Computed values

At the rigid-ion Morse (force field) level, Ruddlesden-Popper Sr2TiO4 [I4/mmm] (-1.5% [001] uniaxial strain) shows an E(ε) − E(0) of 1.474 meV atom⁻¹ and an axial stress under uniaxial loading (tensile positive) of -2.300 GPa.